Simulation summary

| compound | space group | functional | result |
|---|---|---|---|
| Ti2GeO6 | C2, No. 5 | the Bethe-Salpeter equation (on r²SCAN's bands) | Eb^BSE (lowest singlet exciton) 2.115 eV; E(first bright exciton) − E(S1) 41 meV; total oscillator strength of the lowest bright exciton 1.96 per nm³; f_osc (first bright exciton, optimal polarization) 5.9 per nm³; exciton singlet–triplet splitting 145.5 meV |
| Ca2YAlO5 | Ima2 | DFT (r2SCAN) | magnetization M 0.00 Bohr magnetons per atom |